First-principles data

orthorhombic Ba2AgO3 in No. 71 / r2SCAN+rVV10 / formation enthalpy: -2.11 eV per atom
orthorhombic Ru6CoRhAl8 in No. 65 / GGA-PBEsol / formation enthalpy: -0.70 eV per atom
tetragonal SrMnSi in No. 129 / HSE06 hybrid DFT (remark: doubtful: it includes the strain energy of another functional's geometry) / formation enthalpy: -0.08 eV per atom
hexagonal Mg3Ir2PtIn3 in No. 189 / GGA-PBEsol / formation enthalpy: -0.35 eV per atom
orthorhombic AgGaSe2 / SevenNet-0 (machine-learned potential) / formation enthalpy: -0.47 eV per atom; vs experiment: AgGaSe2 (I-42d): formation enthalpy -239.4 kJ/mol (298 K, EMF)
monoclinic Y3Co2Sn3 in No. 12 / r2SCAN meta-GGA / formation enthalpy: -0.48 eV per atom
rhombohedral Rh4Cu in No. 166 / HSE06 hybrid DFT (remark: doubtful: it includes the strain energy of another functional's geometry) / formation enthalpy: 0.03 eV per atom
tetragonal Au4Si in No. 121 / PET-MAD-S 1.6 (machine-learned potential) / formation enthalpy: 0.00 eV per atom